First-principles data

BEEF-vdW on rev-vdW-DF2 geometries run on rutile TiO2, clean (110) surface, ordered monolayer of the thiol C6HF5S (R-SH → RS* + H*, R = pentafluorophenyl, H* on a surface anion), 2-molecule cell, 2.09 molecules/nm² (remark: not checked against measurements; sensitive to the slab's thickness) finished: reaction energy per molecule (from the uncoated surface and the gas, negative if favourable) = -0.85 eV